| formula | symmetry | system | method | result |
|---|---|---|---|---|
| cubic TaCo2 | Fd-3m | - | PBEsol+DMFT | largest paramagnetic-state d-shell local moment at long times 0.229 Bohr magnetons; instantaneous d-shell moment (maximum over sites) 1.477 Bohr magnetons; quasiparticle mass enhancement 1/Z 1.367 |
| orthorhombic NiSi2 | Pnnm | - | PBEsol+DMFT | largest paramagnetic-state d-shell local moment at long times 0.015 Bohr magnetons; instantaneous d-shell moment (maximum over sites) 0.974 Bohr magnetons; quasiparticle mass enhancement 1/Z 1.067 |
| hexagonal RhCo7 | P-6m2 | -1.2% biaxial strain parallel to (11-20) | PBEsol+DMFT | largest paramagnetic-state d-shell local moment at long times 0.827 Bohr magnetons; instantaneous d-shell moment (maximum over sites) 1.636 Bohr magnetons; quasiparticle mass enhancement 1/Z 2.099 |
| orthorhombic Pd3Pt3NiSn | Amm2 | - | PBEsol+DMFT | largest paramagnetic-state d-shell local moment at long times 0.532 Bohr magnetons; instantaneous d-shell moment (maximum over sites) 1.084 Bohr magnetons; quasiparticle mass enhancement 1/Z 1.331 |
| orthorhombic LaMnAl | Imma | - | PBEsol+DMFT | largest paramagnetic-state d-shell local moment at long times 3.272 Bohr magnetons; instantaneous d-shell moment (maximum over sites) 3.487 Bohr magnetons |
| Mn2Fe3In3 | Pmmm | - | PBEsol+DMFT | largest paramagnetic-state d-shell local moment at long times 3.396 Bohr magnetons; instantaneous d-shell moment (maximum over sites) 3.571 Bohr magnetons |
| Ti5Te6Se2 | C2/m | - | PBEsol+DMFT | largest paramagnetic-state d-shell local moment at long times 0.405 Bohr magnetons; instantaneous d-shell moment (maximum over sites) 1.609 Bohr magnetons; quasiparticle mass enhancement 1/Z 1.357 |
| Ca2CuO3 | Immm | - | PBEsol+DMFT | largest paramagnetic-state d-shell local moment at long times 0.746 Bohr magnetons; instantaneous d-shell moment (maximum over sites) 0.904 Bohr magnetons |
| rhombohedral BaVBr6 | R-3 | - | PBEsol+DMFT | largest paramagnetic-state d-shell local moment at long times 1.156 Bohr magnetons; instantaneous d-shell moment (maximum over sites) 1.808 Bohr magnetons; quasiparticle mass enhancement 1/Z 2.970 |
| Nb2AlC MAX phase | - | +1.2% strain applied along the [11-20] axis | PBEsol+DMFT | largest paramagnetic-state d-shell local moment at long times 0.101 Bohr magnetons; instantaneous d-shell moment (maximum over sites) 1.697 Bohr magnetons; quasiparticle mass enhancement 1/Z 1.080 |
| tetragonal FeIr4Ni4 | I4/mmm | in the unit cell of FeCo4Ni4 | PBEsol+DMFT | largest paramagnetic-state d-shell local moment at long times 1.401 Bohr magnetons; instantaneous d-shell moment (maximum over sites) 2.082 Bohr magnetons |
| trigonal Sn2V2STe7 | P3m1 | - | PBEsol+DMFT | largest paramagnetic-state d-shell local moment at long times 0.829 Bohr magnetons; instantaneous d-shell moment (maximum over sites) 2.015 Bohr magnetons; quasiparticle mass enhancement 1/Z 1.459 |
| tetragonal LuMn2Ge2 | I4/mmm | - | PBEsol+DMFT | largest paramagnetic-state d-shell local moment at long times 2.914 Bohr magnetons; instantaneous d-shell moment (maximum over sites) 3.239 Bohr magnetons |
| MnFe2CoNi | Fmm2 | +2% uniaxial strain along [010] | PBEsol+DMFT | largest paramagnetic-state d-shell local moment at long times 1.759 Bohr magnetons; instantaneous d-shell moment (maximum over sites) 2.442 Bohr magnetons |
| trigonal FeMnCo2Pt8 | P-31m | - | PBEsol+DMFT | largest paramagnetic-state d-shell local moment at long times 3.872 Bohr magnetons; instantaneous d-shell moment (maximum over sites) 3.987 Bohr magnetons |
| monoclinic PdNiGe2 | P21/m | -3.6% strain applied along the [001] axis | PBEsol+DMFT | largest paramagnetic-state d-shell local moment at long times 0.029 Bohr magnetons; instantaneous d-shell moment (maximum over sites) 0.986 Bohr magnetons; quasiparticle mass enhancement 1/Z 1.107 |
| monoclinic Hf2ZrVSe8 | C2/m | - | PBEsol+DMFT | largest paramagnetic-state d-shell local moment at long times 1.247 Bohr magnetons; instantaneous d-shell moment (maximum over sites) 2.059 Bohr magnetons; quasiparticle mass enhancement 1/Z 2.018 |
| monoclinic ZrW2MoSi4 | C2/m | - | PBEsol+DMFT | largest paramagnetic-state d-shell local moment at long times 0.176 Bohr magnetons; instantaneous d-shell moment (maximum over sites) 1.738 Bohr magnetons; quasiparticle mass enhancement 1/Z 1.063 |
| hexagonal GdTiO3 | P63/mmc | - | PBEsol+DMFT | largest paramagnetic-state d-shell local moment at long times 0.557 Bohr magnetons; instantaneous d-shell moment (maximum over sites) 1.354 Bohr magnetons; quasiparticle mass enhancement 1/Z 1.990 |
| monoclinic Ti2NbVO8 | P2/m | +1.5% biaxial strain parallel to (001) | PBEsol+DMFT | largest paramagnetic-state d-shell local moment at long times 1.920 Bohr magnetons; instantaneous d-shell moment (maximum over sites) 2.156 Bohr magnetons |
| tetragonal Mn2PdAuSb2 | P-4m2 | - | PBEsol+DMFT | largest paramagnetic-state d-shell local moment at long times 4.010 Bohr magnetons; instantaneous d-shell moment (maximum over sites) 4.085 Bohr magnetons |
| tetragonal FeCo2Si | P4/mmm | in the unit cell of FeCo2Ga | PBEsol+DMFT | largest paramagnetic-state d-shell local moment at long times 2.438 Bohr magnetons; instantaneous d-shell moment (maximum over sites) 2.668 Bohr magnetons |
| trigonal Ir3Pd2Cu | P-3m1 | under an applied pressure of 3 GPa | PBEsol+DMFT | largest paramagnetic-state d-shell local moment at long times 0.054 Bohr magnetons; instantaneous d-shell moment (maximum over sites) 0.761 Bohr magnetons; quasiparticle mass enhancement 1/Z 1.027 |
| B2 CoGa | Pm-3m | under an applied pressure of 15 GPa | PBEsol+DMFT | largest paramagnetic-state d-shell local moment at long times 0.168 Bohr magnetons; instantaneous d-shell moment (maximum over sites) 1.339 Bohr magnetons; quasiparticle mass enhancement 1/Z 1.415 |